Calculated properties

pyridine adsorbed on bare α-Al2O3(0001), undissociated, 0.73 molecules/nm² by r2SCAN+rVV10 -> energy of adsorption, negative when adsorption is favorable -2.03 eV
SiH₃ adsorbed on silanol-terminated α-cristobalite SiO₂(101), 4.9 single (non-geminal) silanols per nm², undissociated, 0.61 molecules/nm² by r2SCAN+rVV10 (remark: this method missed its lab check) -> energy of adsorption, negative when adsorption is favorable -0.21 eV
BuNH2 adsorbed on amorphous Si3N4 with 4.3 NH2 and 4.3 NH per nm², undissociated, 0.86 molecules/nm² by HSE06-D3//r2SCAN+rVV10 (remark: not checked against measurements; one small patch, and a learned potential made the glass; the surface is metastable, as it has a lower form; a bond of the surface opens) -> energy of adsorption, negative when adsorption is favorable -0.92 eV
HfI₄ adsorbed on silicon (100)-(2×1) terminated with one H per dimer atom, undissociated, 0.85 molecules/nm² by rev-vdW-DF2//r2SCAN+rVV10 (remark: not checked against measurements) -> energy of adsorption, negative when adsorption is favorable -0.47 eV